Calculated properties

- monoclinic CdAg2SiSe3S [No. 8]: r2SCAN + SOC r2SCAN gap with SOC 0.92 eV
- C12H15NO [P21]: r2SCAN + SOC r2SCAN gap with SOC 3.96 eV